formula; theory; mean clamped-ion dielectric constant; directionally averaged long-wavelength refractive index; linear birefringence (e-ray index minus o-ray index); experiment
bromellite (beryllium oxide); LDA; 3.117; 1.766; 0.018; electronic permittivity = 2.95 (wurtzite), refractive index = 1.72 (hexagonal, at 589 nm), size of the birefringence = 0.014 (single crystal)